{"formula": "CaO4Tm2", "sg": "Fd-3m", "case": "temperature: 600, mass of: Ca, mass: 167.0", "xc": "Boltzmann equation in r2SCAN, with Ca's mass set to 167", "wave-like tunneling fraction of the lattice thermal conductivity at 600 K from the Boltzmann transport equation in r2SCAN with the mass of one element altered [%]": 7.21, "four-phonon scattering fraction for heat-carrying modes at 600 K from the Boltzmann transport equation with r2SCAN and an altered atomic mass for one element [%]": 6.6, "phonon MFP at 50% κ_L accumulation at 600 K from the r2SCAN BTE with the atomic mass of one element modified [nm]": 69.5, "κ_L along a at 600 K (BTE, r2SCAN, one element's mass modified) [W m-1 K-1]": 6.84, "b-direction κ_ph at 600 K from the Peierls–Boltzmann equation at the r²SCAN level, with one element assigned a different atomic mass [W m-1 K-1]": 6.84, "r²SCAN Boltzmann transport lattice thermal conductivity κ_lat along c at 600 K with an artificial mass for one element [W m-1 K-1]": 6.84}
{"formula": "CaZrO3", "sg": "R3c", "case": "temperature: 600, mass of: Ca, mass: 127.3", "xc": "Boltzmann equation in r2SCAN, with Ca's mass set to 127.3", "wave-like tunneling fraction of the lattice thermal conductivity at 600 K from the Boltzmann transport equation in r2SCAN with the mass of one element altered [%]": 14.70, "four-phonon scattering fraction for heat-carrying modes at 600 K from the Boltzmann transport equation with r2SCAN and an altered atomic mass for one element [%]": 9.2, "phonon MFP at 50% κ_L accumulation at 600 K from the r2SCAN BTE with the atomic mass of one element modified [nm]": 51.8, "κ_L along a at 600 K (BTE, r2SCAN, one element's mass modified) [W m-1 K-1]": 3.77, "b-direction κ_ph at 600 K from the Peierls–Boltzmann equation at the r²SCAN level, with one element assigned a different atomic mass [W m-1 K-1]": 3.77, "r²SCAN Boltzmann transport lattice thermal conductivity κ_lat along c at 600 K with an artificial mass for one element [W m-1 K-1]": 3.72}